First-principles data

Q: What does HSE06 on r2SCAN geometries give for an O atom (bonded to 1 In, 1 Ga and 2 Zn; 3.84 Å from the defect) at an O vacancy (charge 0; the missing O was bonded to 2 Ga and 1 Zn; nearest metals In at 2.1 Å, Zn at 2.1 Å, Ga at 2.2 Å, Ga at 2.9 Å and In at 3.2 Å) in amorphous-phase InGaZnO₄ (remark: such values missed their lab check; a learned potential made the glass)?
A: The C_Q(¹⁷O) is 1.60 MHz.